Q: What does r2SCAN molecular dynamics give for the recoil ejection of Cl from the surface of hydroxylated m-HfO₂ (-111) with 2.3/nm² terminal OH and 2.3/nm² bridging OH, subsequently modified by adding HCl (0.8/nm²) (kick along the outward normal to the Cl atom, which has 1 Cl-Hf bond to the surface and is outermost, 1.31 nm² cell at 0 K) (remark: not checked against measurements; it probably comes clear as an ion, and the cost of making it neutral is counted; from the kinematics of one elastic head-on hit from behind, so not a sputtering threshold)?
A: The minimum He ion energy to give the threshold recoil is 16.5 eV, the minimum Ne ion energy to give the threshold recoil is 6.52 eV, the minimum Ar ion energy to give the threshold recoil is 6.05 eV, the minimum Kr ion energy to give the threshold recoil is 7.21 eV, the minimum Xe ion energy to give the threshold recoil is 9.00 eV and the minimum electron energy to give the threshold recoil is 89.5 keV.